formula  symmetry  theory  remark  energy relative to the composition-weighted average of NbSiSe and NbGeSe in their P4/nmm forms [meV per atom]
ordered NbSi0.5Ge0.5Se  P-4m2  r²SCAN+D3(BJ)  doubtful: the reference from which the result counts may be unsound  2.077